When the (110) facet of AlN (Fm-3m, #225) (5.7 Å thick film) is calculated with PBEsol, the calculated VBM–CBM gap is 0.80 eV. In experiments on bulk AlN (phase not stated), the band gap is 6.28 eV (5 K, direct, optical absorption).
When ordered PbSe0.5Te0.5 (R-3m, #166) is calculated with MACE-MPA-0 (machine-learned potential), the E_form is -0.50 eV atom⁻¹.
We ran SevenNet-0 (machine-learned potential) on the (010) surface of Ga2AlAs2Sb (Cm) (6.3 Å film) and found that its E_surf is 0.48 J/m².
We ran r2SCAN on Te-site As (AsTe) in zinc-blende ZnTe (1 of 16 replaced) and found that its substitution energy E_sub is 1.22 eV.
When the (110) surface of galena (PbS) (Fm-3m) (18.8 Å film) is calculated with PW91 (remark: doubtful: it includes the strain energy of another functional's geometry), the E_surf is 0.37 J/m².
When In6Ga6As2PSb9 (P1, #1) is calculated with r2SCAN, the E_form is -0.25 eV atom⁻¹.
We ran PBE+D3(BJ) on MoWO4 (P-6m2) and found that its atomic volume is 11.5 Å³/atom.
We ran PBE on Ti4AlSi3 (I4/mmm, #139) and found that its E_form is -0.50 eV atom⁻¹.
We ran rev-vdW-DF2 on I-site Se (SeI) (site 2 of 2) in ordered RuBr1.5I1.5 (Amm2, #38) (1 of 12 replaced) and found that its N(E) within ~0.4 eV of EF is 0.694 states/eV per atom.
We ran PW91 on the neutral H interstitial (H_i) in B1 NaF (F-rich environment, 32 atoms per supercell) and found that its ΔEf is 2.85 eV.
When Pb-site Ga (GaPb) in Sn2PbSi (P2_1/m, #11) (1 of 8 replaced) is calculated with LDA (remark: doubtful: it includes the strain energy of another functional's geometry), the substitution energy E_sub is -0.36 eV.
We ran PBE on Sb2Sn2O7 (Fd-3m, #227) and found that its mass density is 6.531 g/cm3, its average distance from each atom to its closest neighbor is 2.145 angstrom, its lattice parameter a is 10.64 angstrom and its average bond length from Sb to its 8 closest atoms is 2.509 angstrom.
When a slab cut parallel to the (010) plane of ordered Hf0.5Zr0.5O2 (ca. 10 Å thick, in the ordered crystal's own setting, outermost O sites occupied by S) is calculated with rev-vdW-DF2, the ionization potential (IP) is 7.24 eV.
We ran LDA on the (0001) facet of MnCo2 (P-3m1, #164) (17.9 Å thick film) (remark: doubtful: it includes the strain energy of another functional's geometry) and found that its E_surf is 2.75 J/m².
We ran r2SCAN+D3(BJ) on a freestanding sheet of ordered W0.4Mo0.6S0.6Se1.4 (Cm, #8) (2-layer-thick film) (remark: doubtful) and found that its ionization potential (IP) is 5.45 eV.
When ordered InTe0.5Se0.5 (R3m, #160) is calculated with PBE+D3(BJ), the lowest zone-center optical phonon frequency (negative if imaginary) is 35.80 1/cm.
We ran MACE-MPA-0+D3(BJ) (machine-learned potential) on a freestanding sheet of ZrSSe (P3m1, #156) (5-layer-thick film) and found that its energy of cleavage is 0.45 J/m².
When the (11-20) facet of Ga2AlP3 (P3m1, #156) (5.7 Å thick film) is calculated with PBE+D3, the electron affinity is 4.99 eV.
When neutral antisite Zr on the Ti sublattice (ZrTi) in ordered Hf0.25Zr0.5Ti0.25N (R3m, #160) (32-atom supercell, referenced to the pure elements) is calculated with PBEsol, the ΔEf is -0.03 eV.
We ran PBEsol on the (11-20) facet of In4NAs3 (R3m, #160) (8.1 Å thick film) and found that its electron affinity is 4.26 eV.
We ran PBE+D3(BJ) on β-GaS (P63/mmc) and found that its hole effective mass mh* harmonically averaged over directions is 0.389 m_0.
When Ni-site Co (CoNi) in NiRu3Al4 (Im-3m, #229) (1 of 4 replaced) is calculated with PBEsol, the substitution energy E_sub is 0.44 eV.
When the (001) facet of PbCl2-type BaF2 (8.0 Å thick film) is calculated with PBE, the ionization potential (IP) is 6.98 eV.
We ran PBEsol on Ga-site Sn (SnGa) (site 3 of 3) in Ga5AlAs6 (Cm, #8) (with 6.67% tin) and found that its calculated E_gap (HOMO-LUMO) is 0.000 eV.